Calculations on the (001) surface of Zr2Ni7 (C2/m) (6.0 Å film) with DFT (PBEsol) yield a WF of 5.0 eV. With MACE-MPA-0 (machine-learned potential), we obtain for Co₃Ga₄ intermetallic (C2/m) a volume of 13 Å^3/atom. With r2SCAN+rVV10, we obtain for the (10-10) surface of La3CrAl3Ge2 (P-62m) (18.6 Å film) a computed band-gap energy of 0.0 eV. With DFT (PBEsol), we obtain for the Rhᵢ⁰ defect in HfRh₃Ge₂ (hafnium rhodium germanide) (P6₃/mmc) (36-atom cell, from the pure elements) a defect formation energy of 2.0 eV. With DFT (PBEsol), we obtain for MgMnZn₄Se₆ (magnesium manganese zinc selenide) (P6̄) a near-Fermi-level density of states (DOS, window half-width ≈ 0.4 eV) of 0.056 states/eV per atom, a spin polarization near EF of 73.69 % and a largest local magnetic moment (spin contribution) of 4.052 Bohr magnetons. With DFT-LDA, we obtain for Ta₃Nb₂Se₄ (tantalum niobium selenide) (Cm) (remark: doubtful: it includes the strain energy of another functional's geometry) an enthalpy of mixing ΔH_mix from the I4/m end members Nb₅Se₄ and Ta₅Se₄ of 12.76 meV per atom. Calculations on the (101̄0) surface plane of Zr₂MoB₆ (zirconium molybdenum boride) (P6/mmm) (9.3 Å film) with SG4 yield a near-Fermi-level density of states (DOS, window half-width ≈ 0.2 eV) of 0.343 states/eV per atom. With PET-OMAD-S (machine-learned potential), we obtain for Sr₂Pd₆Ga intermetallic (C2/m) a Voigt–Reuss–Hill shear modulus of 36.08 GPa, a Hill-averaged Young's modulus of 96.58 GPa, an ω_max(Γ) of the simulation cell of 251.6 cm⁻¹, a VRH Poisson's ratio of 0.338, a longitudinal sound speed in the polycrystalline material of 4.105 km s⁻¹ and a transverse sound velocity vt of the polycrystalline aggregate of 2.029 km s⁻¹. Calculations on the As_P⁰ defect (site 1 of 3) in As₃In₇NP₃ (Imm2) (28-atom cell) with hybrid DFT (HSE06) yield a computed largest energy gap near the Fermi level of 0.502 eV and a computed energy gap between occupied and unoccupied states of 0.502 eV. Calculations on Li₄N₆Si₂Sr₃ (C2/m) with WC yield a computed largest energy gap near the Fermi level of 1.984 eV and a computed energy gap between occupied and unoccupied states of 1.984 eV. With r2SCAN+D3(BJ), we obtain for BaSrAs4F16 (C2/m) a crystal density of 4.124 g cm⁻³, a mean nearest-neighbour distance of 1.915 Å, an a-axis lattice constant of 15.81 Å, a b lattice parameter of 5.307 Å, a cell parameter along the c axis of 10.62 Å and a β (conventional cell) of 131.5 deg. Calculations on V₄FeS₄ (vanadium iron sulfide) (I4/m) with MACE-MPA-0 (machine-learned potential) yield a Debye temperature ΘD from the average sound velocity of 419.2 K.